Q: What does the Bethe-Salpeter equation for an X-ray absorption spectrum (on r²SCAN's bands) give for trifluoramine in F23?
A: The X-ray absorption cross section at the first maximum of the fluorine K edge from the Bethe–Salpeter equation is 4.82 Mb.